* Sc5Co4Ni [P4/mmm]: r²SCAN real part of the relative permittivity at 633 nm 5.0, optical dielectric constant (imaginary part, 633 nm) 13
* La2Pt3GaGe4 [P-4m2, tetragonal]: r²SCAN Ge-4p N(EF) per eV per Ge atom 0.28
* CaGd2O4 [Fd-3m]: r²SCAN density of states effective mass for electrons 1.3 m0, conduction band effective density of states Nc at 300 K 3.7e+19 per cm³, E(next same-spin CB) − E(lowest CB) 0.00 eV, effective mass (holes) 1.7 m0, hole DOS effective mass 2.9 m0, effective density of states in the valence band at 300 K 1.2e+20 per cm³
* Ti3AuCN [P-3m1]: r²SCAN density of electronic states at εF 0.28 per eV per atom
* Mg4In2Ga [Cmcm, orthorhombic]: r²SCAN interband part of Im ε(ω) at a photon energy of 0.5 eV 111, interband part of Im ε(ω) at a photon energy of 0.75 eV 78, interband part of Im ε(ω) at a photon energy of 1 eV 61, interband part of Im ε(ω) at a photon energy of 1.25 eV 41, interband part of Im ε(ω) at a photon energy of 1.5 eV 41, interband part of Im ε(ω) at a photon energy of 2 eV 26
* CoCl2·6H2O [C2/m, monoclinic]: HSE06 highest Co on-site moment magnitude within atom-centered spheres 2.63 Bohr magnetons
* Ge2O3 [R-3]: r²SCAN+rVV10 second-order elastic constant C15 -4.2 GPa
* Ce5YP6 [C2/m, monoclinic]: HSE06 computed band gap 0.00 eV